Pb3CdSn2S6 (space group Amm2) by HSE06 hybrid DFT -> ΔHf -0.50 eV/atom